Calculated properties

## PtAuInBi (space group P21/m, No. 11)
r2SCAN results
ρ: 13.06 g/cc
decomposition energy (negative if stable): 16 meV/atom
E_coh per atom: 3.77 eV atom⁻¹
N(E_F): 0.36 per eV per atom

## ThCoBi (space group F-43m, No. 216)
r2SCAN results
ρ: 11.56 g/cc
decomposition energy (negative if stable): 61 meV/atom
E_coh per atom: 4.76 eV atom⁻¹

## rock-salt YTe (space group Fm-3m)
PBEsol results
ρ: 6.40 g/cc
decomposition energy (negative if stable): 38 meV/atom
N(E_F): 0.57 per eV per atom

## MgZnSc6Ti8N16 (space group Pmm2, No. 25)
r2SCAN results
ρ: 4.92 g/cc
decomposition energy (negative if stable): 30 meV/atom
E_coh per atom: 6.27 eV atom⁻¹
N(E_F): 0.29 per eV per atom

## LiYCd2Te4 (space group P3m1)
r²SCAN+rVV10 results
ρ: 5.18 g/cc
E_coh per atom: 3.29 eV atom⁻¹

## SrBr2 (space group P4/n)
r2SCAN results
ρ: 4.21 g/cc
decomposition energy (negative if stable): -830 meV/atom
E_coh per atom: 3.90 eV atom⁻¹
lab value: density = 4.22 g/cm³ (288 to 298 K), cohesive energy = 3.83 eV per atom (heats of formation)

## K2Sn2S3 (space group I213, No. 199)
r²SCAN+rVV10 results
ρ: 3.13 g/cc
decomposition energy (negative if stable): 46 meV/atom
E_coh per atom: 3.49 eV atom⁻¹

## AsP (space group Cmc21, No. 36)
r²SCAN+D4 results
ρ: 4.06 g/cc
decomposition energy (negative if stable): 42 meV/atom

## TeSeO4 (space group Cc, No. 9)
r²SCAN+rVV10 results
ρ: 4.95 g/cc
decomposition energy (negative if stable): -5 meV/atom
E_coh per atom: 3.72 eV atom⁻¹
lab value: density = 4.927 g/cm³ (X-ray diffraction)

## LiCu2Mn6Te9 (space group P3m1)
r2SCAN results
ρ: 6.04 g/cc
decomposition energy (negative if stable): 72 meV/atom
E_coh per atom: 3.19 eV atom⁻¹
N(E_F): 0.49 per eV per atom

## Co3RuBe16Al3Si (space group R3m, No. 160)
r2SCAN results
ρ: 4.19 g/cc
decomposition energy (negative if stable): 1 meV/atom
E_coh per atom: 4.37 eV atom⁻¹

## CuVO3 (space group R3c, No. 161)
r²SCAN+U results
ρ: 5.51 g/cc
decomposition energy (negative if stable): 74 meV/atom
N(E_F): 0.15 per eV per atom

## ThGe4S6 (space group P-1, No. 2)
r²SCAN+rVV10 results
ρ: 4.27 g/cc
decomposition energy (negative if stable): 128 meV/atom
E_coh per atom: 4.46 eV atom⁻¹

## Ca4MgAl10C10 (space group P-3m1, No. 164)
r2SCAN results
ρ: 3.02 g/cc
decomposition energy (negative if stable): 3 meV/atom
E_coh per atom: 5.20 eV atom⁻¹

## Ti6MnFe14Si7 (space group R-3, No. 148)
r2SCAN results
ρ: 7.02 g/cc
decomposition energy (negative if stable): 25 meV/atom
E_coh per atom: 5.08 eV atom⁻¹
N(E_F): 0.37 per eV per atom

## Heusler MgNi2Sb
r2SCAN results
ρ: 7.67 g/cc
decomposition energy (negative if stable): 127 meV/atom
E_coh per atom: 3.59 eV atom⁻¹
N(E_F): 0.39 per eV per atom

## manganese distannide (space group I4/mcm, No. 140)
r2SCAN results
ρ: 7.68 g/cc
decomposition energy (negative if stable): 49 meV/atom
E_coh per atom: 3.23 eV atom⁻¹
N(E_F): 0.36 per eV per atom

## In4S5 (space group R-3m, No. 166)
r2SCAN results
ρ: 5.02 g/cc
decomposition energy (negative if stable): 84 meV/atom
E_coh per atom: 3.36 eV atom⁻¹
N(E_F): 0.21 per eV per atom

## Ba2Ta2O7 (space group Cmcm, No. 63)
r2SCAN results
ρ: 7.64 g/cc
decomposition energy (negative if stable): 14 meV/atom
E_coh per atom: 6.92 eV atom⁻¹

## SmInS3 (space group Pnma, No. 62)
HSE06+D3 results
ρ: 5.59 g/cc
decomposition energy (negative if stable): 42 meV/atom
lab value: SmInS3 (orthorhombic, Pbam): density = 5.08 g/cm³ (directly measured density)

## RbK3O (space group Pmma, No. 51)
PBEsol results
ρ: 1.38 g/cc
N(E_F): 0.44 per eV per atom

## WOI4 (space group I4/m, No. 87)
r2SCAN results
ρ: 5.96 g/cc
decomposition energy (negative if stable): 1 meV/atom
E_coh per atom: 3.28 eV atom⁻¹

## Be2GeSiN4 (space group I-4, No. 82)
r2SCAN results
ρ: 4.15 g/cc
E_coh per atom: 5.49 eV atom⁻¹

## Fe2Al2As2O9 (space group Pbam, No. 55)
r²SCAN+U results
ρ: 4.34 g/cc
decomposition energy (negative if stable): 8 meV/atom